Within ωB97X-D3(BJ), gaseous V(NtBu)I3⁺ (doublet, cation of: (tert-butylimido)triiodovanadium) is found to have a lowest Hirshfeld spin population on one I atom of 0.04 and a highest Hirshfeld spin population on one I atom of 0.50.